When Ra2MnNbO6 [I4/mmm] is calculated with r²SCAN+U, the electron density of states mass is 2.0 m_e, the effective density of conduction states at 300 K is 7.1e+19 per cm³, the distance to the next conduction band of its spin is 1.44 eV, the hole mass is 0.88 m_e, the hole density of states mass is 2.2 m_e and the effective density of valence states at 300 K is 8.4e+19 per cm³. When MgGeN2 [Cm] is calculated with r2SCAN, the electron density of states mass is 0.24 m_e, the effective density of conduction states at 300 K is 3e+18 per cm³, the distance to the next conduction band is 1.54 eV, the hole mass is 1.4 m_e, the hole density of states mass is 6.4 m_e and the effective density of valence states at 300 K is 4.1e+20 per cm³. We ran r2SCAN on ZnMnS2 [R3m] and found that its electron density of states mass is 2.4 m_e, its effective density of conduction states at 300 K is 9.4e+19 per cm³, its distance to the next conduction band of its spin is 0.07 eV, its hole mass is 1.1 m_e, its hole density of states mass is 2.1 m_e and its effective density of valence states at 300 K is 7.4e+19 per cm³. When Mg2ZnAs2 [P3m1] is calculated with r2SCAN, the electron density of states mass is 0.83 m_e, the effective density of conduction states at 300 K is 1.9e+19 per cm³, the distance to the next conduction band is 1.12 eV, the hole mass is 0.45 m_e, the hole density of states mass is 0.74 m_e and the effective density of valence states at 300 K is 1.6e+19 per cm³. When Ba2HOAt [C2/m] is calculated with r²SCAN+rVV10, the electron density of states mass is 1.8 m_e, the effective density of conduction states at 300 K is 5.8e+19 per cm³, the distance to the next conduction band is 0.31 eV, the hole mass is 3.0 m_e, the hole density of states mass is 5.1 m_e and the effective density of valence states at 300 K is 2.9e+20 per cm³. We ran r²SCAN+U+rVV10 on RbPuTiBr6 [Cc] and found that its electron density of states mass is 14 m_e, its effective density of conduction states at 300 K is 1.3e+21 per cm³, its distance to the next conduction band of its spin is 0.00 eV, its distance to the conduction bottom of the other spin is 1.72 eV, its hole mass is 22 m_e and its hole density of states mass is 9.2 m_e. When Rb2KNi2F7 [I4/mmm] is calculated with r²SCAN+U, the electron density of states mass is 8.1 m_e, the effective density of conduction states at 300 K is 5.7e+20 per cm³, the distance to the next conduction band of its spin is 0.00 eV, the hole mass is 40 m_e, the hole density of states mass is 34 m_e and the effective density of valence states at 300 K is 5.1e+21 per cm³. We ran r²SCAN+rVV10 on KTl2NdBr6 [R3] and found that its electron density of states mass is 4.2 m_e, its effective density of conduction states at 300 K is 2.2e+20 per cm³, its distance to the next conduction band is 0.09 eV, its hole mass is 4.1 m_e, its hole density of states mass is 3.7 m_e and its effective density of valence states at 300 K is 1.8e+20 per cm³. We ran r²SCAN+rVV10 on C10H10Cl4MnN2 [C2/c] and found that its electron density of states mass is 9.0 m_e, its effective density of conduction states at 300 K is 6.8e+20 per cm³, its distance to the next conduction band of its spin is 0.00 eV, its hole density of states mass is 20 m_e, its effective density of valence states at 300 K is 2.2e+21 per cm³ and its distance to the next valence band of its spin is 0.18 eV. When VBrCl3 [P21/m] is calculated with r²SCAN+U+rVV10, the electron density of states mass is 11 m_e, the effective density of conduction states at 300 K is 8.6e+20 per cm³, the distance to the next conduction band of its spin is 0.00 eV, the hole mass is 5.0 m_e, the hole density of states mass is 4.2 m_e and the effective density of valence states at 300 K is 2.2e+20 per cm³. When KDy(SO4)2·H2O [P21/c] is calculated with r2SCAN, the electron density of states mass is 0.61 m_e, the effective density of conduction states at 300 K is 1.2e+19 per cm³, the distance to the next conduction band is 0.04 eV, the hole mass is 28 m_e, the hole density of states mass is 17 m_e and the effective density of valence states at 300 K is 1.8e+21 per cm³. We ran r2SCAN on Ba3P4O13 [P-1] and found that its electron density of states mass is 0.51 m_e, its effective density of conduction states at 300 K is 9.3e+18 per cm³, its distance to the next conduction band is 0.73 eV, its hole mass is 17 m_e, its hole density of states mass is 13 m_e and its effective density of valence states at 300 K is 1.2e+21 per cm³. We ran r2SCAN on Rb3ErNb2O8 [P-3m1] and found that its electron density of states mass is 1.8 m_e, its effective density of conduction states at 300 K is 6e+19 per cm³, its distance to the next conduction band is 0.00 eV, its hole mass is 3.9 m_e, its hole density of states mass is 8.9 m_e and its effective density of valence states at 300 K is 6.6e+20 per cm³. When RbTlAg2Cl4 [I222] is calculated with r²SCAN+rVV10, the electron density of states mass is 1.1 m_e, the effective density of conduction states at 300 K is 3.1e+19 per cm³, the distance to the next conduction band is 1.42 eV, the hole mass is 0.70 m_e, the hole density of states mass is 0.86 m_e and the effective density of valence states at 300 K is 2e+19 per cm³. When CrAsSe [Pca21] is calculated with r2SCAN, the electron density of states mass is 1.1 m_e, the effective density of conduction states at 300 K is 2.9e+19 per cm³, the distance to the next conduction band of its spin is 0.00 eV, the distance to the conduction bottom of the other spin is 0.42 eV, the hole mass is 0.52 m_e and the hole density of states mass is 2.3 m_e. When Cs5AgO2Te [P4/mmm] is calculated with r²SCAN+rVV10, the electron density of states mass is 1.5 m_e, the effective density of conduction states at 300 K is 4.6e+19 per cm³, the distance to the next conduction band is 1.09 eV, the hole mass is 2.0 m_e, the hole density of states mass is 6.8 m_e and the effective density of valence states at 300 K is 4.5e+20 per cm³. When C17H14FIO2S [P-1] is calculated with r²SCAN+rVV10, the electron density of states mass is 9.7 m_e, the effective density of conduction states at 300 K is 7.6e+20 per cm³, the distance to the next conduction band is 0.01 eV, the hole mass is 8.8 m_e, the hole density of states mass is 8.3 m_e and the effective density of valence states at 300 K is 6e+20 per cm³. When Na5SiAs3 [P21/c] is calculated with r2SCAN, the electron density of states mass is 2.0 m_e, the effective density of conduction states at 300 K is 7e+19 per cm³, the distance to the next conduction band is 0.00 eV, the hole mass is 1.9 m_e, the hole density of states mass is 3.8 m_e and the effective density of valence states at 300 K is 1.8e+20 per cm³. When TlTmTe2 [R-3m] is calculated with r²SCAN+rVV10, the electron density of states mass is 2.6 m_e, the effective density of conduction states at 300 K is 1.1e+20 per cm³, the distance to the next conduction band is 0.36 eV, the hole mass is 0.22 m_e, the hole density of states mass is 0.22 m_e and the effective density of valence states at 300 K is 2.6e+18 per cm³. We ran r²SCAN+rVV10 on KAgBr6 [P-1] and found that its electron density of states mass is 2.8 m_e, its effective density of conduction states at 300 K is 1.2e+20 per cm³, its distance to the next conduction band is 1.24 eV, its hole mass is 1.2 m_e, its hole density of states mass is 2.8 m_e and its effective density of valence states at 300 K is 1.2e+20 per cm³. When PuZnPO [R-3m] is calculated with r2SCAN, the electron density of states mass is 2.0 m_e, the effective density of conduction states at 300 K is 6.9e+19 per cm³, the distance to the next conduction band of its spin is 0.13 eV, the hole mass is 1.7 m_e, the hole density of states mass is 5.3 m_e and the effective density of valence states at 300 K is 3e+20 per cm³. We ran r²SCAN+rVV10 on Cs2WSe4 [Pnma] and found that its electron density of states mass is 1.3 m_e, its effective density of conduction states at 300 K is 3.5e+19 per cm³, its distance to the next conduction band is 0.05 eV, its hole mass is 1.6 m_e, its hole density of states mass is 2.6 m_e and its effective density of valence states at 300 K is 1e+20 per cm³. When Rb2TlYCl6 [P21/c] is calculated with r²SCAN+rVV10, the electron density of states mass is 1.1 m_e, the effective density of conduction states at 300 K is 2.9e+19 per cm³, the distance to the next conduction band is 0.03 eV, the hole mass is 2.2 m_e, the hole density of states mass is 3.8 m_e and the effective density of valence states at 300 K is 1.8e+20 per cm³. We ran r2SCAN on CsIn(HPO4)2 [P21/c] and found that its electron density of states mass is 0.53 m_e, its effective density of conduction states at 300 K is 9.8e+18 per cm³, its distance to the next conduction band is 0.51 eV, its hole mass is 6.1 m_e, its hole density of states mass is 6.1 m_e and its effective density of valence states at 300 K is 3.8e+20 per cm³. When Sb2OSe2 [Cmc21] is calculated with r2SCAN, the electron density of states mass is 0.43 m_e, the effective density of conduction states at 300 K is 7.2e+18 per cm³, the distance to the next conduction band is 0.84 eV, the hole mass is 0.58 m_e, the hole density of states mass is 0.89 m_e and the effective density of valence states at 300 K is 2.1e+19 per cm³. We ran r2SCAN on SrCuTeF [P4/nmm] and found that its electron density of states mass is 0.43 m_e, its effective density of conduction states at 300 K is 7.2e+18 per cm³, its distance to the next conduction band is 0.35 eV, its hole mass is 0.75 m_e, its hole density of states mass is 3.6 m_e and its effective density of valence states at 300 K is 1.7e+20 per cm³. We ran r2SCAN on RbKLi2S2 [P4mm] and found that its electron density of states mass is 0.37 m_e, its effective density of conduction states at 300 K is 5.7e+18 per cm³, its distance to the next conduction band is 0.68 eV, its hole mass is 1.6 m_e, its hole density of states mass is 3.5 m_e and its effective density of valence states at 300 K is 1.6e+20 per cm³. We ran r²SCAN+rVV10 on C3H7ClN8 [P-1] and found that its electron density of states mass is 6.3 m_e, its effective density of conduction states at 300 K is 4e+20 per cm³, its distance to the next conduction band is 0.29 eV, its hole mass is 34 m_e, its hole density of states mass is 20 m_e and its effective density of valence states at 300 K is 2.3e+21 per cm³. When FeF6 [C2/c] is calculated with r²SCAN+U+rVV10, the electron density of states mass is 4.3 m_e, the effective density of conduction states at 300 K is 2.2e+20 per cm³, the distance to the next conduction band of its spin is 0.00 eV, the distance to the conduction bottom of the other spin is 1.15 eV, the hole mass is 40 m_e and the hole density of states mass is 21 m_e. When SrMn2As2 [I4/mmm] is calculated with r2SCAN, the electron density of states mass is 1.3 m_e, the effective density of conduction states at 300 K is 3.8e+19 per cm³, the distance to the next conduction band of its spin is 0.43 eV, the hole mass is 0.89 m_e, the hole density of states mass is 2.2 m_e and the effective density of valence states at 300 K is 8.1e+19 per cm³. When C10H10FeN4O10 [P-1] is calculated with r²SCAN+rVV10, the electron density of states mass is 5.5 m_e, the effective density of conduction states at 300 K is 3.3e+20 per cm³, the distance to the next conduction band of its spin is 0.13 eV, the distance to the conduction bottom of the other spin is 0.01 eV, the hole density of states mass is 17 m_e and the effective density of valence states at 300 K is 1.8e+21 per cm³. When C7H8BrNO2S [P21/c] is calculated with r²SCAN+rVV10, the electron density of states mass is 9.4 m_e, the effective density of conduction states at 300 K is 7.3e+20 per cm³, the distance to the next conduction band is 0.00 eV, the hole mass is 14 m_e, the hole density of states mass is 12 m_e and the effective density of valence states at 300 K is 1.1e+21 per cm³.